Computed values

HISS gives a Si dangling bond with C, C, N back bonds plus an extra F, near the interface of nitrided SiO<sub>2</sub> and 4H-SiC(11-20) (0.7 Å into the 4H-SiC from interface 2) (remark: one site in one model; shallow levels aren't counted; a lower structure may be missing) a lowest-energy charge state throughout the 4H-SiC gap of 0.00 e.